Simulation summary

reduced-density amorphous InGaZnO4 (ρ = 4.75 g cm⁻³), O atom (bonded to 2 In and 1 Ga at 1.82 to 2.14 Å), defect-free, melt-quenched sample 7
functional: DFT (r2SCAN)
remark: such values missed their lab check; a learned potential made the glass
C_Q(¹⁷O): 4.36 MHz
η (EFG): 0.85